DFT results

When SrBi2S4 in R-3m is calculated with DFT-r2SCAN, the static relative permittivity is 36.3.